First-principles data

Task: estimate the r2SCAN result for Zr7In in Fm-3m.
Answer: abs. cross section per particle volume (small sphere in water, 400–700 nm) 17 μm²/μm³ and abs. cross section per particle volume (small sphere in water, 700–1350 nm) 4.5 μm²/μm³

Task: estimate the r2SCAN result for TiNbPt14 in P4/mmm.
Answer: abs. cross section per particle volume (small sphere in water, 400–700 nm) 9.5 μm²/μm³ and abs. cross section per particle volume (small sphere in water, 700–1350 nm) 2.5 μm²/μm³